{"formula": "Ni2N", "sg": "P4/mmm, #123", "case": "(210) face, treated as non-magnetic", "xc": "r²SCAN", "surface formation energy [J m⁻²]": 1.4}
{"formula": "Zr2ON2", "sg": "C2/m, #12", "xc": "r²SCAN", "volume [Å3/atom]": 12}